Simulation summary

TlCsO2 (R-3m) by MACE-MPA-0+D3(BJ) (machine-learned potential) -> formation enthalpy -1.15 eV atom⁻¹
Zn2Rb2OS2 (C2/m) by DFT-HSE06 -> cell parameter a 12.08 Å, lattice parameter b 3.946 Å, c 7.696 Å
GeSi2 (Pmna), (001) surface plane, hydrogen-terminated film, 8.3 Å thick by DFT-HSE06 -> ionisation energy 5.21 eV
GaCo3 (I4/mmm) by DFT-PBEsol -> D(E) averaged from about 0.2 eV below to about 0.2 eV above E_F 1.481 states/eV per atom, Fermi velocity averaged over the Fermi surface 1.996 10⁵ m/s, spin polarisation of the electronic states near the Fermi level -74.18 %, maximum local spin moment 1.530 Bohr magnetons
Al2Ga3P4Sb (Cm) by DFT-PBEsol -> volume per atom 21.7 Å³/atom
SnGe4CSi2 (P1) by RPA@r2SCAN -> E_mix (ref. SnGe5Si2 and SnC5Si2, both I-4) 63.83 meV per atom
Ag4SSe (P4mm) by r2SCAN0 -> calculated largest E_g near the Fermi energy 2.127 eV, calculated energy gap between occupied and unoccupied states 2.127 eV
MgKSbBr5Cl (P1) by DFT-PBEsol -> formation enthalpy -1.34 eV atom⁻¹
GaZn2Au2Sc (P-3m1), (10-10) surface plane, 11.6-Å-thick slab by HISS -> electron work function 4.54 eV
Mo2VTiN4 (P3m1), (11-20) surface plane, 4.2-Å-thick slab by r2SCAN+SOC -> electron work function 3.77 eV
titanium(IV) sulfide (I4_1/amd), Ce_Ti, 1 out of 8 by LC-ωPBE (remark: doubtful) -> calculated largest E_g near the Fermi energy 4.931 eV, calculated energy gap between occupied and unoccupied states 4.931 eV; vs measured: undoped TiS2 (CdI2 type, P-3m1): band gap = 0.3 eV (single crystal)
Al2Rh3Mo (P4/mmm), Fe_Rh (13-fold site), 1 out of 12 by DFT-HSE06 -> D(E) averaged from about 0.4 eV below to about 0.4 eV above E_F 0.211 states/eV per atom
Bi3Ca5 (P6_3/mcm), Ge_Bi, 1 out of 12 by DFT-r2SCAN -> cell parameter a 9.194 Å, c 7.063 Å, mean dopant-site bond length (CN = 11) 3.425 Å, relative change in volume per atom -1.062 %
TiSi3TaC5 (P3m1), Mo_Ta, 1 out of 4 by HISS -> D(E) averaged from about 0.4 eV below to about 0.4 eV above E_F 0.125 states/eV per atom
Zr5RuSb3 (P63/mcm), Si substituting for Sb, 1 in 12 by PET-MAD-S 1.6 (machine-learned potential) -> substitution energy 0.12 eV
Al4Ga3P6Sb (R3m), V_P^0 (site 2 of 6), 42-site supercell, all Δμ = 0 relative to the elemental phases by DFT-PBEsol -> formation energy E_f 3.62 eV
YB2C (Pbam), (010) surface plane, 3.4-Å-thick slab by MS-PBEl -> D(E) averaged from about 0.2 eV below to about 0.2 eV above E_F 0.449 states/eV per atom
CuRuSr2O6 (I4/m), (100) surface plane, 7.9-Å-thick slab by DFT-PBEsol (remark: doubtful) -> maximum local spin moment 1.010 Bohr magnetons
YCaS2 (P6_3/mmc) by DFT-r2SCAN -> D(E) averaged from about 0.4 eV below to about 0.4 eV above E_F 0.338 states/eV per atom
Y2TiPd9 (P4/mmm), neutral Pd vacancy (site 4 of 4), 24-atom cell, from the pure elements by MS-PBEl (remark: doubtful: it includes the strain energy of another functional's geometry) -> formation energy E_f 1.89 eV
TiCs2Br5I (I4mm), V_Cs^0, 36-site supercell, all Δμ = 0 relative to the elemental phases by DFT (LDA) (remark: doubtful: it includes the strain energy of another functional's geometry) -> formation energy E_f 4.71 eV
Ir6Te3S (R3) by DFT-r2SCAN -> calculated band gap 0.00 eV
RuNb2Ta2 (I4/mmm), (110) surface plane, 9.0-Å-thick slab by r2SCAN+rVV10 -> D(E) averaged from about 0.2 eV below to about 0.2 eV above E_F 0.933 states/eV per atom
LiTi3Co8Si4 (Pm-3m) by DFT-PBEsol (remark: doubtful) -> D(E) averaged from about 0.4 eV below to about 0.4 eV above E_F 0.527 states/eV per atom